First-principles data

reconstructed amorphous Al2O3 with F, one impact of a neutral 25 eV Ar atom, along the surface normal, aimed 0.1 Å off the outermost atom (F), line of flight 0.07 Å from F located 1.3 Å above the top and 0.98 Å from Al at the top, substrate at 0 K, depths positive below the host's highest atom, negative above by r2SCAN molecular dynamics (remark: one trajectory, not a mean; a learned potential made the glass) -> Ek(projectile) at t = 100.9 fs 0.51 eV, Ek(projectile) at t = 142.9 fs 0.34 eV, Ek(projectile) at t = 181.9 fs 0.87 eV, Ek(projectile) at t = 237.7 fs 1.29 eV, Ek(projectile) at t = 264.7 fs 1.29 eV
pristine TiN(100), one impact of a neutral 25 eV Xe atom, 0° (normal) incidence, 1.08 Å from N at the surface top and 1.12 Å from Ti 0.2 Å below the top, 0 K, depth below the topmost host atom, negative for positions above it by r2SCAN molecular dynamics (remark: one trajectory, not a mean) -> Ek(projectile) at t = 1.3 fs 25.04 eV, Ek(projectile) at t = 11.6 fs 25.05 eV, Ek(projectile) at t = 22.3 fs 24.93 eV, Ek(projectile) at t = 33.1 fs 23.93 eV, Ek(projectile) at t = 44.4 fs 19.19 eV, Ek(projectile) at t = 55 fs 10.19 eV
bare MgO(100), one impact of a neutral 25 eV H atom, incident along the normal, aimed at a point 0.1 Å from the highest Mg atom, on a line that passes 0.10 Å from Mg at the top and 0.09 Å from O 2.1 Å below the top, slab at 0 K, depths below the host's highest atom, negative above it by r2SCAN molecular dynamics (remark: the pseudopotentials make the closest collision's repulsion too high; one trajectory, not a mean) -> Ek(projectile) at t = 0.1 fs 25.04 eV, Ek(projectile) at t = 1 fs 25.10 eV, Ek(projectile) at t = 1.9 fs 25.12 eV, Ek(projectile) at t = 2.9 fs 24.11 eV, Ek(projectile) at t = 3.9 fs 13.18 eV, Ek(projectile) at t = 4.4 fs 0.89 eV
bare Cu(111), one impact of a neutral 5 eV O atom, incident along the normal, on a line that passes 0.71 Å from Cu at the top and 1.90 Å from Cu at the top, slab at 0 K, depths below the host's highest atom, negative above it by r2SCAN molecular dynamics (remark: the total energy wasn't well conserved; one trajectory, not a mean) -> Ek(projectile) at t = 40.4 fs 5.55 eV, Ek(projectile) at t = 47.9 fs 5.72 eV, Ek(projectile) at t = 89.8 fs 4.71 eV, Ek(projectile) at t = 133.6 fs 3.35 eV, Ek(projectile) at t = 184.5 fs 4.55 eV, Ek(projectile) at t = 271 fs 0.45 eV
clean Ru(0001), one impact of a neutral 50 eV Ar atom, normal incidence, impact parameters 0.77 Å to top-layer Ru and 1.30 Å to Ru at depth 2.0 Å, slab at 0 K, depth measured from the topmost host atom, positive inward by r2SCAN molecular dynamics (remark: one trajectory, not a mean) -> Ek(projectile) at t = 0.8 fs 50.02 eV, Ek(projectile) at t = 5 fs 49.95 eV, Ek(projectile) at t = 9.2 fs 49.73 eV, Ek(projectile) at t = 13.4 fs 48.53 eV, Ek(projectile) at t = 17.8 fs 38.73 eV, Ek(projectile) at t = 22 fs 15.73 eV
hydroxylated monoclinic HfO2(-111) with 2.3 singly coordinated and 2.3 bridging OH per nm², after OH-for-F exchange at 4.6 per nm², one impact of a neutral 25 eV Ar atom, θ = 0°, impact point 0.1 Å from the uppermost Hf atom, impact parameter 1.88 Å to an F at +0.6 Å and 0.10 Å to an Hf at −0.4 Å relative to the top, Ts = 0 K, depth positive below the highest host atom, negative above by r2SCAN molecular dynamics (remark: the total energy wasn't well conserved; one trajectory, not a mean) -> Ek(projectile) at t = 39.4 fs 9.76 eV, Ek(projectile) at t = 48.5 fs 10.99 eV, Ek(projectile) at t = 57.4 fs 11.07 eV, Ek(projectile) at t = 66.3 fs 11.05 eV
reconstructed clean β-Si3N4(0001), one impact of a neutral 35 eV Ar atom, normal incidence (polar angle 0°), impact parameter 0.1 Å to the highest atom (N), 0.10 Å to top N and 1.47 Å to Si 0.6 Å below the top, slab temperature 0 K, depths below the host's topmost atom, negative above by r2SCAN molecular dynamics (remark: one trajectory, not a mean) -> Ek(projectile) at t = 32.8 fs 5.71 eV, Ek(projectile) at t = 47.2 fs 2.80 eV, Ek(projectile) at t = 109.6 fs 1.43 eV, Ek(projectile) at t = 154.6 fs 1.77 eV, Ek(projectile) at t = 216 fs 2.04 eV, Ek(projectile) at t = 254.7 fs 2.09 eV
amorphous SiO2 with free OH at a surface density of 1.4 groups/nm², one impact of a neutral 35 eV Ar atom, incident at 90° to the surface plane, undeflected path 0.34 Å from O and 1.46 Å from Si, respectively 0.6 and 1.2 Å beneath the highest host atom, depth positive below that atom, target temperature 0 K by r2SCAN molecular dynamics (remark: the total energy wasn't well conserved; one trajectory, not a mean; a learned potential made the glass) -> Ek(projectile) at t = 1 fs 35.01 eV, Ek(projectile) at t = 6 fs 34.83 eV, Ek(projectile) at t = 11 fs 32.88 eV, Ek(projectile) at t = 16.5 fs 22.01 eV, Ek(projectile) at t = 17.8 fs 18.45 eV, Ek(projectile) at t = 25.4 fs 6.88 eV